* Ga2Al3P5 (Cm), neutral P vacancy (site 4 of 5), 30-atom cell: r2SCAN average outward displacement of the defect's nearest neighbors -0.173 Å, greatest distance moved by any host atom 0.245 Å
* MnPd (P4/mmm), neutral Pd vacancy, 32-atom cell: PBEsol average outward displacement of the defect's nearest neighbors -0.039 Å, greatest distance moved by any host atom 0.046 Å
* ordered Hf₀.₅Zr₀.₅O₂ (No. 12), neutral vacant Zr site (Va_Zr), 36-atom cell: PBEsol average outward displacement of the defect's nearest neighbors 0.149 Å, greatest distance moved by any host atom 0.403 Å
* InGa₂N₂Sb (No. 8), neutral vacant Sb site (Va_Sb), 30-atom cell: PBEsol average outward displacement of the defect's nearest neighbors -0.085 Å, greatest distance moved by any host atom 0.309 Å
* AlAg (No. 123), neutral vacant Al site (Va_Al) (next to 4 Ag and 8 Al), 24-atom cell: r2SCAN average outward displacement of the defect's nearest neighbors -0.019 Å, greatest distance moved by any host atom 0.053 Å
* Mo₃ReS₈ (No. 25), neutral vacant Mo site (Va_Mo) (site 2 of 3), 24-atom cell: PBE+D3(BJ) average outward displacement of the defect's nearest neighbors -0.077 Å, greatest distance moved by any host atom 0.123 Å
* WSe₂ (No. 194), neutral vacant Se site (Va_Se), under -4.5% of biaxial strain in the (0001) plane, 24-atom cell: PBE+D3(BJ) average outward displacement of the defect's nearest neighbors -0.070 Å, greatest distance moved by any host atom 0.092 Å
* Ga₃P₂As (No. 119), neutral vacant Ga site (Va_Ga) (next to 2 As and 2 P), 30-atom cell: PBEsol average outward displacement of the defect's nearest neighbors -0.300 Å, greatest distance moved by any host atom 0.446 Å
* Y₂Sc₂AlN₅ (No. 8), neutral Al-on-Y antisite defect (Al_Y) (site 1 of 2), 30-atom cell: r2SCAN average outward displacement of the defect's nearest neighbors -0.101 Å, greatest distance moved by any host atom 0.196 Å
* In₃Ga₂P₃As₂ (No. 8), neutral Ga-on-In antisite defect (Ga_In) (next to 3 As and 1 P), 30-atom cell: PBE average outward displacement of the defect's nearest neighbors -0.140 Å, greatest distance moved by any host atom 0.163 Å
* ZnNi3O4 (R-3m), neutral O vacancy (next to 4 Ni and 2 Zn), 32-atom cell: PBEsol average outward displacement of the defect's nearest neighbors -0.129 Å, greatest distance moved by any host atom 0.232 Å
* antiperovskite Sr3PbO (Pm-3m), neutral O vacancy, 40-atom cell: PBEsol average outward displacement of the defect's nearest neighbors 0.082 Å, greatest distance moved by any host atom 0.082 Å
* PbSnS₂ (No. 38), neutral Sn-on-S antisite defect (Sn_S) (5-fold site), 24-atom cell: r²SCAN+rVV10 average outward displacement of the defect's nearest neighbors 0.028 Å, greatest distance moved by any host atom 0.172 Å
* Sn₂Si₄C₅Ge (No. 8), neutral vacant C site (Va_C) (site 4 of 5), 36-atom cell: r2SCAN average outward displacement of the defect's nearest neighbors -0.264 Å, greatest distance moved by any host atom 1.009 Å
* W3MoS8 (Pmm2), neutral S-on-W antisite (site 2 of 3), 24-atom cell: PBE+D3(BJ) average outward displacement of the defect's nearest neighbors 0.018 Å, greatest distance moved by any host atom 0.062 Å
* A15 Mo₃Ga, neutral vacant Ga site (Va_Ga), 32-atom cell: PBE average outward displacement of the defect's nearest neighbors -0.053 Å, greatest distance moved by any host atom 0.053 Å
* spinel Co₃O₄, neutral vacant Co site (Va_Co) (6-fold site), 28-atom cell: PBEsol (remark: not the ground state) average outward displacement of the defect's nearest neighbors 0.160 Å, greatest distance moved by any host atom 0.203 Å
* Ir₃Al (No. 221), neutral vacant Al site (Va_Al), 32-atom cell: r2SCAN average outward displacement of the defect's nearest neighbors -0.035 Å, greatest distance moved by any host atom 0.035 Å
* WZrSb₂Cl₂ (No. 187), neutral W-on-Sb antisite defect (W_Sb), 24-atom cell: rev-vdW-DF2 average outward displacement of the defect's nearest neighbors -0.165 Å, greatest distance moved by any host atom 0.169 Å
* W₂Mo₂SeTe₇ (No. 6), neutral vacant W site (Va_W) (next to 1 Se, 5 Te and 2 W), 24-atom cell: r²SCAN+rVV10 average outward displacement of the defect's nearest neighbors 0.040 Å, greatest distance moved by any host atom 0.485 Å
* PtCuAl₄ (No. 166), neutral Pt-on-Al antisite defect (Pt_Al) (10-fold site), 24-atom cell: r2SCAN average outward displacement of the defect's nearest neighbors -0.020 Å, greatest distance moved by any host atom 0.124 Å
* ordered Cs₀.₅Rb₀.₅H (No. 166), neutral vacant Cs site (Va_Cs), 28-atom cell: PBE average outward displacement of the defect's nearest neighbors 0.273 Å, greatest distance moved by any host atom 0.275 Å
* In₂AlN₃ (No. 36), neutral vacant Al site (Va_Al), 24-atom cell: PBE average outward displacement of the defect's nearest neighbors 0.306 Å, greatest distance moved by any host atom 0.331 Å
* KLaTi₂O₆ (No. 123), neutral vacant K site (Va_K), 40-atom cell: LDA average outward displacement of the defect's nearest neighbors 0.036 Å, greatest distance moved by any host atom 0.042 Å